- Mg3Zn4CdS8 in Pm, No. 6: DFT-r2SCAN (remark: doubtful: it includes the strain energy of another functional's geometry) energy of mixing ΔE_mix (reference states: Mg3Zn5S8 and Mg3Cd5S8, both in space group Pm) 5.827 meV per atom